Simulation summary

G₀W₀@r2SCAN run on Sr7Zr4Nb4O24 [R3], start: r²SCAN finished: quasiparticle weight Z at the Fermi level by G0W0 from r2SCAN = 0.57, narrowing of the bands at the Fermi level by G0W0 from r2SCAN = 8 %, occupied bandwidth by G0W0 from r2SCAN = 0.28 eV
G₀W₀@r2SCAN run on D022 TaPt3, start: r²SCAN finished: quasiparticle weight Z at the Fermi level by G0W0 from r2SCAN = 0.72, narrowing of the bands at the Fermi level by G0W0 from r2SCAN = 8 %, occupied bandwidth by G0W0 from r2SCAN = 10.59 eV
G₀W₀@r2SCAN run on SbPo2Te2 [R-3m, No. 166], start: r²SCAN finished: quasiparticle weight Z at the Fermi level by G0W0 from r2SCAN = 0.75, narrowing of the bands at the Fermi level by G0W0 from r2SCAN = 0.00 %, occupied bandwidth by G0W0 from r2SCAN = 5.90 eV